First-principles data

Within GGA-PBEsol, a slab model of the (110) surface of HgSb2 (approximately 10 Å thick, with Bi on the outermost Sb sites) is found to have a N(E) within ~0.2 eV of E_F of 0.594 states/eV per atom.
YSc2Te4 (C2/m) was studied in GGA-PBEsol, where its lowest zone-center optical phonon frequency (negative if imaginary) equals 69.95 cm-1.
the (110) V2AgO6 surface (P-1) (film thickness 9.9 Å) was studied in HSE, where its maximum local spin moment equals 0.542 μB.
Within r2SCAN+rVV10, Ga8Se3S5 (P1) is found to have a theoretical largest E_g near the Fermi energy of 1.701 eV and a theoretical energy gap between occupied and unoccupied states of 1.701 eV.
Within r2SCAN-L, a neutral zinc vacancy (V_Zn) (site 1 of 3) in CaZn3F8 (Cm) (cell size N_atoms = 36) is found to have a theoretical largest E_g near the Fermi energy of 4.603 eV and a theoretical energy gap between occupied and unoccupied states of 0.000 eV.
Within GGA-PBEsol, neutral antisite indium on the lanthanum sublattice (In_La) in La2Zn3InAl4 (P-4m2) (30-site supercell, all Δμ = 0 relative to the elemental phases) is found to have a formation energy E_f of 3.33 eV.
Within rSCAN, the (001) surface of KCl3 (P-1) (22.8 Å film) is found to have an ionization potential of 7.36 eV.
Within r2SCAN+SOC, the (110) surface of Nb2W2Mo (Fmm2) (6.5 Å film) (remark: doubtful: it includes the strain energy of another functional's geometry) is found to have a specific surface energy of 3.27 J/m2.
Within DFT-LDA, gallium-site zinc (Zn_Ga) (site 5 of 6) in Ga6AlSb7 (P1) (site fraction 1/12) (remark: doubtful: it includes the strain energy of another functional's geometry) is found to have an energy of substitution of 0.34 eV.
Within r2SCAN+SOC, HfTa2NbN4 (P3m1) (remark: doubtful: it includes the strain energy of another functional's geometry) is found to have a ΔE_f of -1.39 eV/atom.
Al2VO5 (Cmcm) was studied in GGA-PBEsol, where its magnetization M equals 0.12 μB per atom.
Ga2AlP2Sb (Cm) was studied in MACE-MPA-0+D3(BJ) (machine-learned potential), where its G_VRH equals 37.99 GPa, its polycrystalline Young's modulus (Hill) equals 98.01 GPa, its Hill-averaged Poisson ratio equals 0.290, its empirical-model Hv equals 5.736 GPa, its longitudinal acoustic velocity (polycrystalline average) equals 5.483 km/s and its isotropic aggregate V_S equals 2.982 km/s.
Within HSE, Ni4Co2AuIn3 (Pm) is found to have a theoretical bandgap energy of 0.00 eV.
Tin-site lead (Pb_Sn) (site 1 of 3) in Ba2Ir3AgSn4 (C222) (site fraction 1/12) was studied in r2SCAN+SOC, where its N(E) within ~0.4 eV of E_F equals 0.655 states/eV per atom.
the (010) Ca2RhGeSn surface (C2/m) (film thickness 8.8 Å) was studied in HSEsol, where its electron work function equals 3.36 eV.
Within r²SCAN, the (010) Mg2PtPd3 surface (Cmmm) (film thickness 18.2 Å) is found to have a mean nearest-neighbor separation of 2.720 Å, a film thickness (nucleus to nucleus) of 16.21 Å and a closest atom–atom distance of 2.680 Å.